Computed values

Compound & Space group & Theory & Formation energy from the elements [eV per atom] \\
\hline
K$_2$LiBO$_3$ & C2 & HSE & -2.1 \\